{"formula": "S substituting for Al at the Σ5 (210)[001] symmetric tilt grain boundary in NiAl with the CsCl structure", "case": "substitutional at an Al site 2.1 Å from the GB plane, one solute per 0.73 nm²", "xc": "r2SCAN meta-GGA", "remark": "not checked against measurements", "segregation energy relative to a substitutional site in bulk NiAl (negative = favorable segregation) [eV]": -0.72}